At the r²SCAN level, GaAgGeSe₄ [I-4, tetragonal] shows a lowest optical phonon frequency at Γ (imaginary shown as negative) of 47.89 cm-1.

At the PBEsol level, sodium tetraselenophosphate (Na₃PSe₄) [Pmn2₁, orthorhombic] shows a formation energy of -0.65 eV atom⁻¹.